First-principles data

We ran r²SCAN molecular dynamics on the recoil ejection of HfF from the surface of monoclinic HfO2 (-111) slab, initially bare and then modified by exchanging O for 2 F (1.5 per nm²) (kick along the outward normal to the group HfF as a whole with ligands that it shared with its neighbours, which has 6 Hf-O and 1 F-Hf bonds to the surface and whose Hf lies 1.93 Å below the highest atom, 1.31 nm² cell at 0 K, one trajectory after a recoil of 25.41 eV, the departing fragment being the kicked atoms with any ligands that hung on them, less any that have broken away) and found that its sphere-integrated spin magnetization of the escaping fragment at 231.02 fs is 0.07 Bohr magnetons.